DFT results

Q: What does r2SCAN meta-GGA give for an orthorhombic Dy2Tl(1 0 3) slab (No. 59)?
A: The surface energy σ is 0.94 J/m2.

Q: What does r2SCAN+rVV10 give for rhombohedral SbAs3Te6 (No. 160)?
A: The magnetic moment per atom is 0.00 Bohr magnetons per atom.

Task: estimate the r2SCAN meta-GGA result for a tetragonal ordered ZrIn0.8Al0.2(0 0 1) slab (No. 123).
Answer: surface energy σ 1.79 J/m2

Q: What does r2SCAN meta-GGA give for tetragonal Sc4Ag3Ga (No. 123)?
A: The mean atomic volume is 19.6 Å³/atom.

Q: What does r2SCAN meta-GGA give for Ti3ZnB4 (P-6m2)?
A: The crystal density is 4.91 g/cm^3, the decomposition energy ΔEd (compound minus competing phases) is 66 meV per atom, the E_coh per atom is 5.88 eV per atom and the total DOS at the Fermi energy is 0.29 per eV per atom.

Q: What does r2SCAN+rVV10 give for anorpiment (As2S3)?
A: The magnetic moment per atom is 0.00 Bohr magnetons per atom.

Q: What does r2SCAN meta-GGA give for an orthorhombic AgZnGaTe3(3 1 0) slab (No. 20)?
A: The surface energy σ is 0.29 J/m2.

Q: What does HSEsol give for tetragonal ordered Mg0.5Hg0.5Se (No. 122)?
A: The static dielectric constant κ is 11.1.

Q: What does r2SCAN+rVV10 give for rhombohedral GeSbTe3 (No. 160)?
A: The formation enthalpy is -0.06 eV per atom.

Q: What does r2SCAN meta-GGA give for Tl2MnSnSe4 (I-42m)?
A: The crystal density is 6.61 g/cm^3, the decomposition energy ΔEd (compound minus competing phases) is -6 meV per atom and the E_coh per atom is 3.20 eV per atom.

Task: estimate the HSE06 hybrid DFT result for tetragonal In2WO6 (No. 136).
Answer: mean atomic volume 12.3 Å³/atom

Task: estimate the r2SCAN+rVV10 result for rhombohedral K4BeAs2 (No. 166).
Answer: lattice contribution to the thermal conductivity along a at 300 K (Boltzmann transport, r2SCAN functional) 1.48 W/m·K, lattice contribution to the thermal conductivity along b at 300 K (Boltzmann transport, r2SCAN meta-GGA) 1.48 W/m·K, c-axis phonon thermal conductivity κph at T = 300 K (Boltzmann transport equation, r²SCAN meta-GGA) 1.25 W/m·K, cutoff MFP giving half of the total lattice thermal conductivity at 300 K by the BTE with the r2SCAN meta-GGA 14.0 nm, mean κ_lat at 300 K with no phonon–isotope scattering (r2SCAN phonon BTE) 1.41 W/m·K and four-phonon contribution to the total scattering rate of heat-carrying phonons at 300 K (BTE, r2SCAN) 13.1 %

Task: estimate the r2SCAN+rVV10 result for Bi3TeS2 (P-3m1).
Answer: crystal density 7.59 g/cm^3, decomposition energy ΔEd (compound minus competing phases) 25 meV per atom, E_coh per atom 3.02 eV per atom and total DOS at the Fermi energy 0.075 per eV per atom

Task: estimate the Boltzmann equation in r2SCAN result for rhombohedral ordered Ba0.2Sr0.8O (No. 166) (temperature: 300).
Answer: orientation-averaged phonon thermal conductivity at 300 K from r²SCAN Boltzmann transport calculations 4.66 W/m·K, smallest principal value of the lattice thermal conductivity tensor at 300 K calculated with the r²SCAN functional 4.17 W/m·K, maximum-to-minimum directional phonon thermal conductivity ratio at 300 K from the r²SCAN functional 1.18, r2SCAN average phonon linewidth-to-frequency ratio at 300 K 3.4 % and coherence fraction κC/(κP + κC) at 300 K from r2SCAN BTE calculations 7.22 %

Task: estimate the r2SCAN meta-GGA result for rhombohedral ordered ZnTe0.25S0.75 (No. 160).
Answer: shear modulus G 32 GPa and Young's modulus 83 GPa

Task: estimate the a calculation of effective masses (r2SCAN on HSE06's structure, without spin-orbit coupling) result for monoclinic B4C (No. 8).
Answer: electron effective mass for density of states calculations 1.89 m0, m*_DOS,h 0.64 m0, mean hole effective mass mh* 0.58 m0, minimum energy separation to the next conduction band for states near the CBM 0.38 eV, minimum directional electron effective mass 0.45 m0 and largest principal value of the conduction-band effective mass tensor 1.38 m0